formula; symmetry; method; remark; Pugh ratio (K/G); vl [km/s]; transverse speed of sound [km/s]; average acoustic velocity [km/s]; Debye temperature θD [K]; κL,min [W/(m K)]
orthorhombic PbLa3VO8; No. 63; r2SCAN meta-GGA; -; 2.69; 4.77; 2.38; 2.67; 315; 0.83
monoclinic IrPt2Zn6; No. 12; r2SCAN meta-GGA; metallic, and in good metals electrons carry most of the heat; 2.66; 4.19; 2.10; 2.35; 290; 0.80
hexagonal ScAuIn; No. 189; r2SCAN meta-GGA; metallic, and in good metals electrons carry most of the heat; 1.90; 4.28; 2.38; 2.65; 289; 0.67
triclinic Sr6Nb2O11; No. 1; r2SCAN meta-GGA; -; 2.01; 5.72; 3.12; 3.48; 417; 1.1
orthorhombic SbAsSe3; No. 62; r²SCAN+rVV10; -; 1.90; 3.12; 1.73; 1.93; 194; 0.42
orthorhombic Sr3Au4In4; No. 71; r2SCAN meta-GGA; metallic, and in good metals electrons carry most of the heat; 2.63; 3.19; 1.60; 1.80; 182; 0.41
tetragonal TaVO4; No. 109; r²SCAN+U; -; 2.20; 7.10; 3.78; 4.22; 563; 1.6
monoclinic Ti2TeS2; No. 11; r2SCAN meta-GGA; -; 1.57; 4.50; 2.64; 2.93; 312; 0.70
orthorhombic MgTa3Ru4; No. 47; r2SCAN meta-GGA; metallic, and in good metals electrons carry most of the heat; 2.16; 5.42; 2.90; 3.24; 387; 1.0
orthorhombic YRuB4; No. 55; r2SCAN meta-GGA; metallic, and in good metals electrons carry most of the heat; 1.22; 8.72; 5.46; 6.02; 828; 2.3
Ag2SeO4; Fddd; r2SCAN meta-GGA; -; 8.09; 3.58; 1.17; 1.33; 161; 0.55
monoclinic Y4GaPTe2; No. 10; r²SCAN+rVV10; metallic, and in good metals electrons carry most of the heat; 1.63; 4.74; 2.75; 3.06; 305; 0.64
monoclinic CaNiF4; No. 15; r²SCAN+U; -; 2.19; 6.16; 3.29; 3.67; 475; 1.3
Hf2TaRh; P4/mmm; r2SCAN meta-GGA; metallic, and in good metals electrons carry most of the heat; 2.43; 4.26; 2.19; 2.46; 277; 0.69
tetragonal TaFe4Al3; No. 123; r2SCAN meta-GGA; metallic, and in good metals electrons carry most of the heat; 1.42; 6.14; 3.70; 4.09; 520; 1.4
rhombohedral CoGaV3Se8; No. 160; r2SCAN meta-GGA; -; 1.60; 4.43; 2.59; 2.87; 312; 0.71